Computed values

Crystal & Space group & Case & Method & Remark & Principal ¹⁷O hyperfine value (smallest in size) [MHz] & Principal ¹⁷O hyperfine value (middle in size) [MHz] & Principal ¹⁷O hyperfine value (largest in size) [MHz] & Core-polarization part of the isotropic ¹⁷O hyperfine coupling [MHz] \\
\hline
α-Al2O3 & R-3c & La on Al's site next to interstitial Cu, charge +3, spin 1, about C1 symmetry, nucleus: O with 1 Cu at 1.92 Å and 4 Al at 1.93 to 2.14 Å, 1.92 Å from the atom with the most spin & HSE06 & - & -4.12 & -4.18 & -47.3 & 11.3 \\
monoclinic HfO2 & P21/c & C on O's site next to Sn on Hf's site, charge +1, spin 1/2, on the O site with 3 Hf at a mean 2.08 Å, about C1 symmetry, nucleus: O with 2 Hf at 1.99 to 2.10 Å and 1 Sn at 2.06 Å, 2.8 Å from the atom with the most spin & HSE06 & this charge is never the stable one & -3.54 & -4.22 & -13.9 & 2.21 \\
monoclinic ZrO$_2$ & - & Cl-F pair ($\mathrm{Cl_{O}}$–$\mathrm{F_{O}}$), charge +1, spin 1/2, on the O site with 3 Zr at a mean 2.09 Å and the O site with 3 Zr at a mean 2.09 Å, about C1 symmetry, nucleus: O with 4 Zr at 2.17 to 2.26 Å, 2.17 Å from the atom with the most spin & HSE06 & - & 2.00 & 3.18 & -6.35 & 0.94 \\